First-principles data

Calculations on a Ga atom (bonded to 4 O; 3.53 Å from the defect) at interstitial H (charge +1; as a hydroxyl; nearest metals In at 2.6 Å, In at 2.6 Å, Zn at 2.8 Å, In at 2.8 Å and Zn at 3.0 Å) in a-InGaZnO4 (low density, 4.75 g/cc) with r2SCAN (remark: not checked against measurements; a learned potential made the glass; without the cell's charged background, about 0.2 eV higher per unit of positive charge; with the core hole its sign may differ) yield an initial-state ΔBE(Ga 1s) vs. the Ga mean in the defect-free film of -0.39 eV and an initial-state Ga 1s core-level shift (CLS) from the same atom's binding energy in the pristine structure of 0.15 eV.